{"formula": "Mn3Pd2", "sg": "Immm", "xc": "r2SCAN", "formation energy [eV/atom]": -0.41}
{"formula": "Ca₃Ti₂VN₆ (calcium titanium vanadium nitride)", "sg": "#11", "case": "without spin polarization", "xc": "r2SCAN", "formation energy [eV/atom]": -1.53}
{"formula": "Ge₂MoS₇", "sg": "#3", "xc": "r2SCAN+rVV10", "formation energy [eV/atom]": -0.47}
{"formula": "K₃SmSb₂ (potassium samarium antimonide)", "sg": "#72", "xc": "HSEsol", "formation energy [eV/atom]": -0.74}
{"formula": "Ni₂Sb₂Se₅", "sg": "#194", "xc": "r2SCAN+rVV10", "formation energy [eV/atom]": -0.28}
{"formula": "FeNi2Bi", "sg": "Pmna", "xc": "r2SCAN+rVV10", "formation energy [eV/atom]": -0.05}
{"formula": "KMgMnF₆ (potassium magnesium manganese fluoride)", "sg": "#66", "xc": "r2SCAN+U", "formation energy [eV/atom]": -3.20}
{"formula": "Fe₂HO₃", "sg": "#1", "xc": "r2SCAN+U+rVV10", "formation energy [eV/atom]": -1.44}
{"formula": "Mn₂Au₃Sb₃ (manganese gold antimonide)", "sg": "#160", "xc": "r2SCAN+rVV10", "formation energy [eV/atom]": -0.10}
{"formula": "F₅GeISc", "sg": "#8", "xc": "r2SCAN+rVV10", "formation energy [eV/atom]": -2.90}
{"formula": "NbOBr2F", "sg": "Imm2", "xc": "rev-vdW-DF2", "formation energy [eV/atom]": -1.94}
{"formula": "Sc₂Ir₂B (scandium iridium boride)", "sg": "#26", "xc": "r2SCAN", "formation energy [eV/atom]": -0.92}
{"formula": "CrVSiO5", "sg": "C2/c", "xc": "r2SCAN", "formation energy [eV/atom]": -2.72}
{"formula": "B₄C₂O₁₂Sb₂", "sg": "#1", "xc": "r2SCAN+rVV10", "formation energy [eV/atom]": -1.89}
{"formula": "CuTiO2(SeO3)", "sg": "P-1", "xc": "r2SCAN+rVV10", "formation energy [eV/atom]": -1.71}
{"formula": "Ba2GaSe3", "sg": "Cmce", "xc": "r2SCAN", "formation energy [eV/atom]": -1.79}
{"formula": "Au2RuSe3", "sg": "P1", "xc": "r2SCAN+rVV10", "formation energy [eV/atom]": -0.24}
{"formula": "Mn₃Zn₂Ge₅ (manganese zinc germanide)", "sg": "#63", "xc": "r2SCAN", "formation energy [eV/atom]": 0.03}
{"formula": "Ti3V2N5", "sg": "P2/c", "xc": "r2SCAN", "formation energy [eV/atom]": -1.67}
{"formula": "Mg-Mo compound Mg₃Mo", "sg": "#164", "xc": "r2SCAN", "formation energy [eV/atom]": 0.29}
{"formula": "NiSc₂O₅ (nickel scandium oxide)", "sg": "#12", "xc": "r2SCAN+U", "formation energy [eV/atom]": -2.50}
{"formula": "Al₅As₁₆Ba₆Fe₆InLi₁₂P₂", "sg": "#25", "xc": "r2SCAN", "formation energy [eV/atom]": -0.84}
{"formula": "Al₂B₂N₄OZn", "sg": "#4", "xc": "r2SCAN", "formation energy [eV/atom]": -1.51}
{"formula": "NaTaWN4", "sg": "Pm", "xc": "r2SCAN", "formation energy [eV/atom]": -0.78}
{"formula": "Ba-Hf-Sn compound BaHf₅Sn₃", "sg": "#63", "xc": "r2SCAN", "formation energy [eV/atom]": -0.21}
{"formula": "Cu₂Mo₂S₅ (copper molybdenum sulfide)", "sg": "#4", "xc": "r2SCAN+rVV10", "formation energy [eV/atom]": -0.70}
{"formula": "iron monosilicide", "sg": "#123", "xc": "r2SCAN", "formation energy [eV/atom]": -0.23, "lab value": "FeSi (P213): formation enthalpy -19.2 kcal/mol (298 K, listed as formation energy)"}
{"formula": "AgRuTaO5", "sg": "P21/c", "xc": "r2SCAN", "formation energy [eV/atom]": -1.79}
{"formula": "ScMn₃Si (scandium manganese silicide)", "sg": "#11", "xc": "r2SCAN", "formation energy [eV/atom]": -0.39}
{"formula": "Hf25Zr6FeC32", "sg": "Pm-3m", "xc": "PBEsol", "formation energy [eV/atom]": -0.90}
{"formula": "LiAlMo₄O₈ (lithium aluminum molybdenum oxide)", "sg": "#216", "xc": "r2SCAN+U", "formation energy [eV/atom]": -2.20}
{"formula": "bismuth chromite", "sg": "#161", "xc": "r2SCAN", "formation energy [eV/atom]": -1.84}